According to LDA (VWN), monoclinic Sn4SeS3 (Pm) has a me* of 0.20 mₑ.
At the PBE level, monoclinic Ge3Si3N8 (C2) (ε_biax = -2.4% in the (010) plane) shows a me* of 0.39 mₑ.
According to PBE, rhombohedral Ti2Si3C5 (R3m) (ε_biax = +1.5% in the (0001) plane) (remark: doubtful) has a me* of 0.97 mₑ.
According to PBE, La2YLuO6 (P3m1) (-1.5% biaxial strain in the (0001) plane) (remark: doubtful) has a me* of 1.19 mₑ.